Computed values

| Formula | Space group | Theory | Bulk modulus K [GPa] |
|---|---|---|---|
| orthorhombic Al6Ni5Co | Cmmm, orthorhombic | r²SCAN | 174 |
| triclinic C11H8O4 | P-1, triclinic | r2SCAN+rVV10 | 13 |